Calculated properties

A sheet of PoSbBr (P3m1) (4 layers) was studied in HSE06+D3(BJ) (remark: doubtful), where its work function equals 6.8 eV.
Within SG4, an Ag_Sn center in a sheet of stannous selenide (SnSe) (sublattice concentration 1/18) is found to have a work function of 4.2 eV.
Within LDA, orthorhombic Ag4Cu(100) surface (#63) (film 7.9 angstroms in thickness) is found to have a work function of 4.4 eV.
rhombohedral Co3Ni2(0001) surface (#166) (film 10.0 angstroms in thickness) was studied in N12, where its work function equals 4.6 eV.
The (10-10) surface of Rh7Pt2 (P-31m) (8.1 Å film) was studied in r²SCAN, where its work function equals 4.8 eV.
Within r²SCAN+D3(BJ)-ATM, the (11-20) facet of rhombohedral vanadium aluminium carbide (V2AlC) (#160) (film 7.2 angstroms in thickness) is found to have a work function of 3.7 eV.
Within PBEsol, a (110) surface slab of Ag3Al7 (~12 Å thick ({551} of the parent cubic lattice), outermost Al replaced by Sn) is found to have a work function of 4.2 eV.
Within PBEsol, orthorhombic MgScNi(001) surface (#63) (film 5.7 angstroms in thickness) is found to have a work function of 3.7 eV.
Within LDA, monoclinic Ta2RuSi2(001) surface (#12) (film 7.9 angstroms in thickness) is found to have a work function of 4.6 eV.
tetragonal NbRh8(001) surface (#139) (film 7.6 angstroms in thickness) was studied in r²SCAN+rVV10, where its work function equals 4.9 eV.
The (10-10) surface of BaRh2In (P63/mmc) (12.0 Å film) was studied in PBEsol, where its work function equals 3.2 eV.
A (100) surface slab of YbCu2Si2 (~8 Å thick, outermost Cu replaced by Au) was studied in HSE06, where its work function equals 4.4 eV.
Within r²SCAN, orthorhombic TaNbMo2(100) surface (#35) (film 9.5 angstroms in thickness) is found to have a work function of 3.7 eV.
Within PBEsol, the (001) surface of Pt7Ag4 (C2/m) (13.4 Å film) is found to have a work function of 5.5 eV.
rhombohedral Rh2Co4Pt(11-20) surface (#160) (film 5.2 angstroms in thickness) was studied in r²SCAN, where its work function equals 4.5 eV.
Within PBEsol, monoclinic Y8C4Bi(110) surface (#12) (film 6.9 angstroms in thickness) is found to have a work function of 2.9 eV.